Computed values

| Compound | Symmetry | Method | Remark | Highest phonon wavenumber at q = 0 (without LO–TO splitting) [cm-1] |
|---|---|---|---|---|
| ScY2AlN4 | P2/m | PBEsol | without LO-TO splitting | 637 |